crystal	symmetry	system	functional	result	experiment
strontium molybdate(VI)	C2/c, No. 15	-	DD-PBE0	calculated energy gap 5.32 eV	-
cubic potassium metatantalate	-	applied [110]–[001] shear of +1.2%	r²SCAN	lowest q = 0 optical phonon frequency ν_opt (minus sign if imaginary) -41.79 cm-1	-
InGaAlAs₃	Cc, No. 9	-	PBEsol	cell volume per atom 24.4 Å^3/atom	-
wurtzite BeSe	P63mc	-1.5% biaxial strain in the (11-20) plane	HSE06	calculated smallest valence-to-conduction band gap at the same k-point 4.875 eV	unstrained BeSe (zincblende, F-43m): smallest direct gap 5.5 eV (direct gap at zone centre)